First-principles data

Calculations on the gas-phase dissociation Co(CO)2(NO)(thf) → Co(CO)(NO)(thf) + CO (thf: tetrahydrofuran) with PBE0-D3(BJ)//ωB97X-D3(BJ) (remark: not checked against measurements) yield a bond dissociation energy at 0 K of 1.17 eV.
Calculations on the gas-phase dissociation TeMe(NEt2) → Te(NEt2) + CH3 with r2SCAN-D4//ωB97X-D3(BJ) (remark: not checked against measurements) yield a bond dissociation energy at 0 K of 1.79 eV.
With PBE0-D3(BJ)//ωB97X-D3(BJ), we obtain for the gas-phase dissociation CoCp(CO)(NMe3) → Co(CO)(NMe3) + Cp (remark: not checked against measurements; a ground state's spin is unsure) a bond dissociation energy at 0 K of 2.90 eV.
Calculations on the reaction HfCl₃(OAc)(g) → HfCl₃(g) + OAc(g) with CCSD(T)//ωB97X-D3(BJ) (remark: not checked against measurements) yield a bond dissociation energy at 0 K of 5.79 eV.
With CCSD(T)//ωB97X-D3(BJ), we obtain for the reaction BCl₂(NC₄H₈)(g) → BCl(NC₄H₈)(g) + Cl(g) (ligand: pyrrolidino) (remark: not checked against measurements) a bond dissociation energy at 0 K of 5.19 eV.
Calculations on the gas-phase dissociation Co(CO)(NO)(py) → Co(CO)(NO) + pyridine (py: pyridine) with r2SCAN-D4//ωB97X-D3(BJ) (remark: not checked against measurements) yield a bond dissociation energy at 0 K of 1.52 eV.
Calculations on gas-phase loss of an O atom from WOCl₄(py), giving WCl₄(py) (py: pyridine) with r2SCAN-D4//ωB97X-D3(BJ) (remark: not checked against measurements) yield a bond dissociation energy at 0 K of 6.09 eV.
Calculations on the gas-phase dissociation Cu(nacnac)(PF3) → Cu(PF3) + nacnac (nacnac: N,N'-dimethyl-2,4-pentanediiminato) with B2GP-PLYP-D3(BJ)//ωB97X-D3(BJ) (remark: not checked against measurements; spin-contaminated) yield a bond dissociation energy at 0 K of 4.95 eV.
Calculations on the gas-phase dissociation LaEt2(OH) → LaEt(OH) + C2H5 with PBE0-D3(BJ)//ωB97X-D3(BJ) (remark: not checked against measurements) yield a bond dissociation energy at 0 K of 2.43 eV.
With B2GP-PLYP-D3(BJ)//ωB97X-D3(BJ), we obtain for the gas-phase dissociation MnCp(CO)2(PF3) → MnCp(CO)(PF3) + CO (remark: not checked against measurements; the double hybrid and the other functionals disagree; a ground state's spin is unsure; spin-contaminated) a bond dissociation energy at 0 K of 3.43 eV.
With CCSD(T)//ωB97X-D3(BJ), we obtain for the gas-phase dissociation TiCpBr2 → TiBr2 + Cp (remark: not checked against measurements; some of this molecule's thresholds have a large triples correction) a bond dissociation energy at 0 K of 4.28 eV.
Calculations on the gas-phase dissociation SbMe2(OiPr) → SbMe2 + OiPr with PBE0-D3(BJ)//ωB97X-D3(BJ) (remark: not checked against measurements) yield a bond dissociation energy at 0 K of 2.87 eV.